Compound; System; Functional; Remark; Mean length of the stretching bonds [Å]
otherwise H-covered Si(110); "band of the Si-Si stretch of SiH3 bonded to Si (mixed with the motion of the slab's own bonds; one mode per cell) at the reacting site after the step SiH4(g) → SiH3* + H* (at two bonded surface atoms (bare Si and bare Si)), 1.3 nm² cell"; rev-vdW-DF2; the product may have lower forms; 2.365
low-cristobalite SiO2(101) (single-silanol coverage: 4.9 nm⁻²); "band of the C-C stretch of CH3 bonded to C (mixed with the rock of CH3 bonded to C; bend of CH bonded to two C and Ru; one mode per cell) at the reacting site after the step O-H* + Ru(EtCp)(dmpd) → O-Ru(EtCp)* + Hdmpd (dmpd = 2,4-dimethylpentadienyl), A_cell = 1.6 nm²"; rev-vdW-DF2; the product may have lower forms; 1.530